Computed values

[DD-RSH-CAM] α-lead(II) oxide in P4/nmm, Lu-on-Pb substitution, 1 of 16 replaced: calculated widest gap near the Fermi level = 1.689 eV, calculated gap between filled and empty levels = 0.368 eV, net spin moment of the cell = 1 μB, largest spin moment on one atom = 0.049 μB [experimental value: undoped PbO (α-PbO litharge, tetragonal, P4/nmm): band gap = 1.92 eV]
[N12] ordered CuIn0.5Ga0.5O2 in Imm2, Ge-on-In substitution, 1 of 4 replaced: calculated widest gap near the Fermi level = 0.452 eV, calculated gap between filled and empty levels = 0.000 eV
[DD-r2SCANH] Ga2Si2O7 in C2/m, Pb-on-Ga substitution, 1 of 8 replaced: calculated widest gap near the Fermi level = 3.039 eV, calculated gap between filled and empty levels = 2.573 eV, net spin moment of the cell = 1 μB, largest spin moment on one atom = 0.240 μB
[r2SCAN50] RbAuS2O8 in P-1: calculated widest gap near the Fermi level = 7.056 eV, calculated gap between filled and empty levels = 7.056 eV
[HSE06] CuSi2P3 in Cc, Se substituting for P (site 2 of 3), 1 in 18: calculated widest gap near the Fermi level = 0.694 eV, calculated gap between filled and empty levels = 0.000 eV
[r²SCAN] Ca2SnS4 in Ama2, neutral vacant S site (site 3 of 3), 28-atom simulation cell: calculated widest gap near the Fermi level = 2.450 eV, calculated gap between filled and empty levels = 2.450 eV [experimental value: undoped Ca2SnS4 (orthorhombic): band gap = 2.32 eV]
[HISS] germanium monosulfide, In-on-Ge substitution in a sheet, 1 of 16 replaced: calculated widest gap near the Fermi level = 1.839 eV, calculated gap between filled and empty levels = 1.839 eV, net spin moment of the cell = 1 μB, largest spin moment on one atom = 0.221 μB
[LDA] AgAlSiS4 in I-4: calculated widest gap near the Fermi level = 2.866 eV, calculated gap between filled and empty levels = 2.866 eV
[LDA] K4PbF6 in R-3c: calculated widest gap near the Fermi level = 4.590 eV, calculated gap between filled and empty levels = 4.590 eV
[WC] BaHf2O5 in C2/m: calculated widest gap near the Fermi level = 3.446 eV, calculated gap between filled and empty levels = 3.446 eV
[LDA] potassium hexafluorozirconate in C2/c, neutral interstitial K, 54-atom simulation cell: calculated widest gap near the Fermi level = 5.614 eV, calculated gap between filled and empty levels = 0.105 eV
[B3LYP] strontium metasilicate in P-1, Cr-on-Si substitution (site 3 of 3), 1 of 6 replaced: calculated widest gap near the Fermi level = 4.157 eV, calculated gap between filled and empty levels = 4.157 eV, net spin moment of the cell = 2 μB, largest spin moment on one atom = 1.572 μB
[M06-SX] zinc bromide in P42/nmc, Ga-on-Zn substitution, 1 of 8 replaced (remark: doubtful: the run may have ended in a false, metastable or unconverged electronic or spin state): calculated widest gap near the Fermi level = 2.521 eV, calculated gap between filled and empty levels = 0.000 eV, net spin moment of the cell = 0.500 μB, largest spin moment on one atom = 0.178 μB
[HSE06] Ga2AlP3 in Cc, neutral vacant Al site, 48-atom simulation cell: calculated widest gap near the Fermi level = 1.242 eV, calculated gap between filled and empty levels = 0.280 eV, largest spin moment on one atom = 0.410 μB
[HISS+SOC] ordered MgS0.5Te0.5 in R3m, neutral interstitial S, 64-atom simulation cell: calculated widest gap near the Fermi level = 2.472 eV, calculated gap between filled and empty levels = 2.472 eV
[GW (G0W0 from r2SCAN)] germanium diselenide in I-42d: calculated widest gap near the Fermi level = 2.999 eV, calculated gap between filled and empty levels = 2.999 eV [experimental value: GeSe2 (amorphous): optical gap = 2.2 eV (optical absorption)]
[HSE06] YSc5InN7 in R3m, neutral vacant N site (site 2 of 7), 42-atom simulation cell (remark: doubtful): calculated widest gap near the Fermi level = 0.480 eV
[RS-DDH] gadolinium tantalate in P2/c: calculated widest gap near the Fermi level = 6.026 eV, calculated gap between filled and empty levels = 6.026 eV, largest spin moment on one atom = 6.934 μB
[DD-r2SCANH] trirutile-type lithium hexafluorotitanate, O-on-F substitution (site 1 of 2), doped with 4.17% oxygen: calculated widest gap near the Fermi level = 6.923 eV, calculated gap between filled and empty levels = 6.923 eV, net spin moment of the cell = 1 μB, largest spin moment on one atom = 0.774 μB
[PBEsol+D4] RbKNaSb in F-43m: calculated widest gap near the Fermi level = 0.845 eV, calculated gap between filled and empty levels = 0.845 eV
[HSEsol] ordered Hf0.8Zr0.2SSe in P3m1: calculated widest gap near the Fermi level = 0.887 eV, calculated gap between filled and empty levels = 0.887 eV
[PBEsol] TiGe3O8 in Pmmm: calculated widest gap near the Fermi level = 1.284 eV, calculated gap between filled and empty levels = 1.284 eV
[HSE06] pyrochlore Nd2Pt2O7: calculated widest gap near the Fermi level = 2.702 eV, calculated gap between filled and empty levels = 2.702 eV, largest spin moment on one atom = 2.827 μB
[HSE06] kesterite-type CZTSe, Sc-on-Sn substitution, 1 of 5 replaced: calculated widest gap near the Fermi level = 0.961 eV, calculated gap between filled and empty levels = 0.000 eV [experimental value: undoped Cu2ZnSnSe4 (I-4): band gap = 1.0 eV (direct)]